DFT results

| Formula | Space group | Case | Method | Result | lab value |
|---|---|---|---|---|---|
| Sr2NiGa | Amm2 | (001) surface, no spin | r²SCAN | E_surf 0.37 J m-2 | - |
| Ge3Te2Se | P-3m1 | - | r²SCAN | ΔH_f -0.04 eV/atom | - |
| ZnDy2S4 | Pnma | - | the study of doping limits (r²SCAN+rVV10, against HSE06's band edges) | n-type dopability limit below the conduction-band minimum (CBM) 0.33 eV; lowest Fermi level attainable by p-type doping, referenced to the VBM 0.52 eV; larger of the n-type and p-type doping limits 0.52 eV | - |
| Hf3Sr2O8 | C2/m | - | r²SCAN | self-trapped hole level depth 2.23 eV; hole self-trapping energy 0.792 eV | - |
| Sn2Na2Se3 (332) | I2_13 | - | r²SCAN+rVV10 | E_surf 0.41 J m-2 | - |
| Zn5Sr2Si3 (112) | P4mm | - | r²SCAN | E_surf 0.94 J m-2 | - |
| CaLiAs | F-43m | - | HSE | ΔH_f -0.93 eV/atom | - |
| PbCuO2 | Imma | - | r²SCAN | highest magnetic moment on any atom 0.55 Bohr magnetons; saturation magnetisation μ_0M_s 0.00 T; ferromagnetic stabilization energy relative to the lowest competing magnetic order -79 meV per magnetic atom | - |
| LiGaPO4F | P-1 | - | r²SCAN | shear modulus of elasticity 61 GPa; modulus of elasticity in tension 153 GPa | - |
| ZnNdAsO | R-3m | - | derived from HSE06, and from the study of doping limits (r²SCAN, against HSE06's band edges) | energy difference between the n-type and p-type doping limits 1.98 eV | - |
| mullite-type Al5O9B (010) | - | - | r²SCAN+rVV10 | E_surf 1.62 J m-2 | - |
| germanium disulphide (GeS2) | P2_1/c | - | HSE06+D3 | total magnetic moment per atom 0.00 μB/atom | - |
| gamma-tellurium(IV) oxide | - | - | r²SCAN | density 5.57 g/cm^3; energy above the convex hull of competing phases -64 meV atom⁻¹; cohesive energy per atom 3.71 eV/atom | TeO2 (P41212): cohesive energy 3.57 eV per atom (heats of formation); TeO2 (paratellurite, P41212): density 5.9 g/cm³ (single crystal, 293 K) |
| ilmenite-type magnesium metastannate (11-20) | - | against: InP | r²SCAN | semilocal ionization energy 8.25 eV; CBM depth below vacuum (semi-local functional) 4.71 eV | - |
| AlGeO3 | P-31m | - | G₀W₀@r²SCAN | calculated minimum direct gap minus fundamental gap from G0W0, excluding exciton binding 0.00 eV | - |
| La4SiO2 | R-3m | - | r²SCAN | incompressibility 64 GPa | - |
| Ga2Nb3 | P4/mbm | - | r²SCAN | total magnetic moment per atom 0.00 μB/atom | - |
| PtCu5Al2 | P-4m2 | neutral Al vacancy, Al-rich | r²SCAN | defect formation energy 2.18 eV | - |
| MnK3O3 | P2_1/c | - | r²SCAN+U | ΔH_f -1.71 eV/atom | - |
| L21 MnCo2Sb | - | - | r²SCAN | incompressibility 182 GPa | - |
| zinc iodate (Zn(IO3)2) | P2_1 | (100) facet | HSE06, as a correction to r²SCAN | HSE06 electron affinity 3.60 eV; HSE06 ionization potential of the most stable surface 8.52 eV | - |
| BaAg5Al7 | Imm2 | - | r²SCAN | total magnetic moment per atom 0.00 μB/atom | - |
| L21 Ni2MgSb | - | - | r²SCAN | incompressibility 128 GPa | - |
| Sn2Mg2AsP3 | C2 | - | r²SCAN+rVV10 | density 3.71 g/cm^3; energy above the convex hull of competing phases 2 meV atom⁻¹; cohesive energy per atom 3.44 eV/atom | - |